First-principles data

r2SCAN+rVV10 run on a single Zn adatom on monolayer MoS2 (remark: this method missed its lab check on metal adatoms) finished: adatom binding energy relative to the free atom (negative = bound) = -0.192 eV
r2SCAN-D4//ωB97X-D3(BJ) run on gas-phase dissociative electron attachment e⁻ + InH2(NMe3) → InH2⁻ + NMe3 (remark: not checked against measurements) finished: thermodynamic energy threshold E_thr at 0 K = -0.51 eV
PBEsol ΔSCF on r2SCAN+rVV10 geometries run on hydroxylated (001) surface of monoclinic HfO2 with 7.6 bridging OH groups per nm², surface Hf atom (bonded to 6 O, and to Cl of the adsorbate; 1.1 Å below the adsorbate-free surface's top heavy atom) beside the adsorbed product of the step O-H* + HfCl4 → O-HfCl3* + HCl, adsorption density 0.95 nm⁻² (remark: its lab check passed, but had no case like this; its calibration, in a metal, may not carry over; the product may have lower forms; less sure for a transition metal in a compound) finished: Hf 4f7/2 core ionization energy (relative to the vacuum level of the surface with no adsorbate, calibrated using one experimental peak) = 20.97 eV
RPBE//r2SCAN+rVV10 run on pristine Ru(0001), bis(cyclopentadienyl)ruthenium adsorbed, 1.01 nm² surface unit cell (remark: not checked against measurements; crowded by its periodic images; the adsorbed molecule has a nearly broken bond) finished: energy of molecular adsorption, with negative values meaning bound = 0.15 eV
rev-vdW-DF2 on r2SCAN+rVV10 geometries run on glassy ZrO2, one Kr atom (remark: not checked against measurements; a learned potential made the glass; may be too low, as a cell with no path isn't counted; in some cells a lower path may be missing, or one of the path's saddles is unconfirmed, so the barrier may be too low) finished: overall permeation barrier along the optimal minimum-energy path (MEP) through the glass, referenced to the isolated gas species (4-cell median) = 6.18 eV, overall diffusion barrier along the optimal minimum-energy path (MEP) through the glass, referenced to the lowest-energy site (4-cell median) = 4.09 eV
r2SCAN + T-matrix and Boltzmann transport run on indium gallium zinc oxide (R3m, #160), Hf_In defect, orientationally averaged, ordered configuration, 1×10²⁰ cm⁻³ defects in the +1 charge state, without scattering by free carriers (remark: this method missed its lab check on dopants that give free carriers; the real, disordered material conducts heat much less well) finished: lattice thermal conductivity at 300 K with defect scattering from the mass difference only = 23.1 W m⁻¹ K⁻¹
PBEsol + Boltzmann transport with a constant mean free path run on Ta2Si (I4/mcm), r2SCAN structure (remark: the same calculation in r2SCAN missed its lab check) finished: apparent carrier conc. n_Hall at 295 K (from magnitude of avg. RH) = 1.68 ×10²² cm⁻³, Hall-effect mobility at 295 K per nm of carrier mean free path = 2.14 cm²/(V s)
HSE06 on r2SCAN geometries (VASP) run on InP (F-43m), N on P's site at the coherent twin boundary on (111), a rotation twin, charge 0, relative to its site in the bulk (remark: not checked against measurements) finished: site energy ΔE in a hexagonal (h) stacking environment, 1.3 Å from the centre of the planar defect towards the cation-terminated face = -0.016 eV, segregation energy E_seg (negative if favorable) in locally cubic stacking, 2.1 Å from the fault center on the anion-face side = 0.007 eV